| crystal | space group | system | functional | remark | result |
|---|---|---|---|---|---|
| MgRh5 | R32 | at 12 GPa | HSE06 | without LO-TO splitting | highest-frequency Γ mode without LO–TO splitting 361 1/cm |
| Ba4CuAuO4Cl2 | C2/m | - | r2SCAN | - | me* 0.87 m_e |